DFT results

Within r2SCAN+rVV10, the etch step *GaBr + HBr(g) → *GaBr-Br + H (on 1 As), where Br is shared with Ga (HBr splitting its H-Br bond; once the site has reacted with 1 HBr) on bare In0.5Ga0.5As(110) (1.46 nm² cell) (remark: the alloy is an ordered stand-in) is found to have a d(Ga–Br) of the new bond in the product of 2.52 Å.
Within r2SCAN+rVV10, the etch step *GaBr + HBr(g) → *GaBr-Br + H (on 1 Sb), where Br is shared with Ga (HBr splitting its H-Br bond; once the site has reacted with 1 HBr) on bare (110)-oriented GaSb substrate (periodic slab with a lateral area of 1.58 nm²) is found to have a d(Ga–Br) of the new bond in the product of 2.50 Å.